First-principles data

crystal, symmetry, case, experiment, method, remark, result
tetragonal GaAlPSb, "P-4m2, tetragonal", at a pressure of 4.5 GPa, -, PET-MAD-S 1.6+D3(BJ) (machine-learned potential), -, volume 22.7 Å³/atom
tetragonal SrIn2, "P4/nmm, tetragonal", -, -, HSE06 hybrid DFT, -, calculated band gap 0.00 eV
tetragonal CaSn2Sb, "P4/mmm, tetragonal", (001)-plane biaxial strain: -3%, -, MS-B86bl, doubtful, mean Fermi velocity 7.901 10⁵ m/s; energy relative to the unstrained cell 13.23 meV/atom
tetragonal LaAu2Zn2, "I4/mmm, tetragonal", -, -, DFT (PBEsol), -, volume 20.3 Å³/atom
tetragonal Zn2SnGeP4, "I-4, tetragonal", -, -, HSE06 hybrid DFT, -, highest zone-centre vibration of the computed cell 380.8 cm⁻¹
Fe2CoPd3, P2/m, -, -, HSE12s, -, calculated band gap 0.00 eV
tetragonal ordered Mg0.5Zn0.5O, "P4/nmm, tetragonal", (001)-plane biaxial strain: -3%, -, PBEsol on HSE06 bands + spin-orbit coupling, -, "electron mobility at 300 K (mean over directions) 191.9 cm²/(V s); electron mobility at 300 K (in the strained plane, on average) 206.8 cm²/(V s); electron mobility at 300 K (normal to the strained plane) 162.2 cm²/(V s)"
hexagonal KBC, "P-6m2, hexagonal", -, -, HSE03, -, calculated smallest direct gap 1.467 eV
trigonal ordered Mg0.25Hg0.75S, "P3m1, trigonal", -, -, PET-OMat-S (machine-learned potential), -, lowest optical phonon at the zone centre (negative if imaginary) 24.58 cm⁻¹
rocksalt calcium oxide, "Fm-3m, cubic", -, "formation enthalpy -634.7 kJ/mol (298 K, calorimetry)", HSE06 hybrid DFT, doubtful: it includes the strain energy of another functional's geometry, formation energy -3.03 eV/atom
orthorhombic niobium, "Fddd, orthorhombic", (010)-plane biaxial strain: -0.75%, -, r2SCAN meta-GGA, without LO-TO splitting, highest zone-center phonon frequency 229 cm-1
In4AlN5, R3m, -, -, DFT (PBEsol), without LO-TO splitting, highest zone-center phonon frequency 736 cm-1